Computed values

DFT-PBEsol predicts that manganese diselenide in #205 (remark: not the ground state) has an average volume per atom of 16.2 Å³/atom.
DFT-PBE predicts that a (11-20) slab of Pb3CdS4 in #166 (film thickness 6.1 Å) has a calculated lowest direct bandgap of 0.552 eV.
DFT-PBEsol gives GaSnTe2 in #123 an average volume per atom of 27.8 Å³/atom.
DFT-PBE predicts that Ta substituting for Zr (site 1 of 2) in HfZr2TiN4 in R3m (25% Ta) has a cell parameter a of 3.171 Å, a cell parameter along the c axis of 30.98 Å, an avg. dopant–NN distance (6 neighbors) of 2.203 Å and a relative variation of the volume per atom of -1.581 %.
WC gives TiBiFe2O6 in #146 (remark: not the ground state) a ΔHf of -1.76 eV per atom.
PET-MAD-S 1.6 (machine-learned potential) predicts that Mg2SnSiN4 in #82 has a bulk elastic modulus of 150 GPa.
DFT-PBEsol predicts that InAuNiSn in #156 has an average volume per atom of 19.2 Å³/atom.
PBE+D3 predicts that a (0001) slab of InCu3O2 in #166 (film thickness 6.5 Å) has a calculated lowest direct bandgap of 0.913 eV.